DFT results

We ran r²SCAN+U on NiTiO3 (P1) and found that its mean Ni Bader volume is 8.8 Å3, its mean Ti Bader volume is 6.9 Å3 and its mean O Bader volume is 11.6 Å3.
We ran DFT-r2SCAN on La4Pt3Ga16 (P4/mmm) and found that its imaginary part of the interband dielectric function at 3 eV is 16 and its imaginary part of the interband dielectric function at 5 eV is 9.3.
When Rb2Na(O2)4 (C2/m) is calculated with DFT-r2SCAN, the Vzz at the Rb nucleus is 1.58 ×10²¹ V/m², the EFG asymmetry parameter η at the Rb site is 0.51, the magnitude of e²qQ/h at the Rb site is 5.09 MHz, the maximum rubidium nuclear quadrupole resonance (NQR) frequency is 2.65 MHz, the Vzz at the Na nucleus is 0.55 ×10²¹ V/m² and the EFG asymmetry parameter η at the Na site is 0.62.
We ran DFT-r2SCAN on Hf2CuSi2 (C2/m) and found that its imaginary part of the interband dielectric function at 0.5 eV is 38, its imaginary part of the interband dielectric function at 0.75 eV is 25, its imaginary part of the interband dielectric function at 1 eV is 21, its imaginary part of the interband dielectric function at 1.25 eV is 25, its imaginary part of the interband dielectric function at 1.5 eV is 27 and its imaginary part of the interband dielectric function at 2 eV is 18.